DFT results

| Formula | Functional | Remark | log₁₀ of the forward rate constant k_f (s⁻¹) at 200 °C | log₁₀ of the forward rate constant k_f (s⁻¹) at 300 °C | log₁₀ of the forward rate constant k_f (s⁻¹) at 400 °C | log10 of the reverse rate constant in s⁻¹ at 300 °C, per site at unit coverages | log10 of the reaction probability per incident gas molecule at 300 °C |
|---|---|---|---|---|---|---|---|
| SiI3OH* dissociation to SiI2OH* and I* on Mo/Si-terminated t-MoSi2(110) | harmonic transition-state theory on optB88-vdW//rev-vdW-DF2 | the same calculation in rev-vdW-DF2 missed its lab check on barriers; the barrier may be too low, as DFT didn't follow the whole path | 11.1 | 11.3 | 11.4 | 4.1 | 0.0 |